- ordered Ba0.5Sr0.5SbO2Cl (Amm2): MACE-MPA-0+D3(BJ) (machine-learned potential) E_f -2.35 eV per atom
- HfAlC2 (P4/mmm): PET-OMat-S (machine-learned potential) E_f -0.12 eV per atom
- TiTa4N5 (P-6m2): vdW-DF-cx (remark: doubtful: it includes the strain energy of another functional's geometry) E_f -1.68 eV per atom
- TaTl2CsO4 (Cm): r²SCAN E_f -2.00 eV per atom